First-principles data

Crystal & Space group & Case & Method & Remark & Result & expt. \\
\hline
Be4As2O & I-42d & (100) surface & r²SCAN+rVV10 & - & E_surf 0.60 J/m² & - \\
Zn2Sb(BO3)3 & P-3c1 & - & r²SCAN+rVV10 & - & electron density-of-states effective mass 0.93 m_e; valence-band DOS effective mass 4.83 m_e; smallest vertical gap to the next band up among states near the conduction band edge 0.00 eV; lightest principal electron mass 0.56 m_e; m*_e along the heaviest axis 3.23 m_e; magnitude of the exchange splitting of the conduction band edge 0.00 eV & - \\
SiO2 (silica) & P-62c & - & DFT-r2SCAN & - & volumetric mass density 1.77 g/cm3; energy above the convex hull of competing phases 40 meV per atom; cohesive energy E_c 6.43 eV/atom & SiO2 (phase not stated): density = 2.6 g/cm³ (not fused silica), cohesive energy = 1861.3 kJ/mol (atomization enthalpy from thermochemical formation enthalpies) \\
Rb6Sn2O3Br4 & P-3m1 & - & r²SCAN+rVV10 & - & net magnetization 0.00 Bohr magnetons per atom & - \\
PbPa2O6 & P-31m & neutral O vacancy & DFT-r2SCAN & - & change in total cell magnetization due to one vacancy 0.00 μ_B & - \\
MnHAsO3 & P-31m & - & r²SCAN+U+rVV10 & - & layer exfoliation energy 12.2 meV Å⁻²; non-dispersion part of the exfoliation energy 3.8 meV Å⁻² & - \\
ordered Hf2.25Ti0.75Os2Pd2 & C2/m & (001) slab & DFT-r2SCAN & on (001), next to Pd & energy barrier for dissociating gaseous H2O on the surface (r²SCAN) 0.56 eV; kinetic barrier to dissociation of surface-bound H2O with the r2SCAN meta-GGA 0.99 eV; r²SCAN transition state energy for dissociative chemisorption of H2O 0.56 eV & - \\
HoErOs2B4 & P21/m & - & r²SCAN+rVV10 & - & ΔE_f -0.69 eV/atom & - \\
InMo3S3 & P63/m & - & r²SCAN+rVV10, with faces that a learned potential relaxed and DFT didn't & - & E_form of a 5 nm particle from MLFF-relaxed slabs not re-relaxed in DFT -0.521 eV/atom & - \\
CuGa2O2(PO4) & C2/c & (11-1) slab & DFT-r2SCAN & - & E_surf 0.70 J/m² & - \\
Li8Cd4InSn2SbTe16 & Pm & - & r²SCAN+rVV10 & - & B_0 27 GPa & - \\
Zn2GeO4 (zinc germanate) & R-3 & - & DFT-HSE06 & - & calculated bandgap energy 4.05 eV & band gap = 4.6 eV (willemite) \\
Al8F25 & P-42m & - & DFT-r2SCAN & - & volumetric mass density 2.57 g/cm3; energy above the convex hull of competing phases 19 meV per atom; cohesive energy E_c 5.26 eV/atom & - \\
LiLaPd6B & P4/nmm & - & DFT-r2SCAN & - & volumetric mass density 9.38 g/cm3; energy above the convex hull of competing phases -44 meV per atom; cohesive energy E_c 4.66 eV/atom; total DOS at the Fermi energy 0.18 per eV per atom & - \\
Th2TiN3 & Immm & - & DFT-r2SCAN & - & shear modulus G 112 GPa; Young's modulus 283 GPa & - \\
Rb3TlSn4O6 & R3 & - & DFT-r2SCAN & - & cell volume per atom 23.1 Å³/atom & - \\
ScMg3 & I-43m & (100) slab & DFT-r2SCAN & - & E_vac − E_F 3.37 eV & - \\
FeCo2Ga4 & I4/mmm & - & DFT-r2SCAN & - & calculated bandgap energy 0.00 eV & - \\
HfPt5Sn & P4/mmm & (112) slab & DFT (LDA) & - & E_surf 1.86 J/m² & - \\
Sr5CuIn2 & Ima2 & (100) slab & DFT-r2SCAN & on (100), with the saddle 0.04 eV below the gas & energy barrier for dissociating gaseous NH3 on the surface (r²SCAN) 0.00 eV & - \\
D023 MnPd3 & I4/mmm & (114) slab & the study of adsorption in BEEF-vdW (on RPBE's structures) & - & standard deviation of the hydrogen adsorption energy over the BEEF-vdW ensemble 0.10 eV; BEEF-vdW ensemble standard deviation of the CO adsorption energy 0.21 eV; standard deviation of E_ads(H) − E_ads(CO) over the BEEF-vdW ensemble 0.16 eV & - \\
Ca3Sc8ThO16 & P21 & NSP calculation & DFT-r2SCAN & - & volumetric mass density 4.81 g/cm3; cohesive energy E_c 6.82 eV/atom; total DOS at the Fermi energy 0.192 per eV per atom & - \\
Na10SnW3S16 & I-4 & - & DFT-r2SCAN & - & volumetric mass density 3.13 g/cm3; energy above the convex hull of competing phases 27 meV per atom; cohesive energy E_c 3.85 eV/atom & - \\
As2O5 (arsenic(V) oxide) & C2/c & - & DFT-HSE06 & - & calculated bandgap energy 3.94 eV & - \\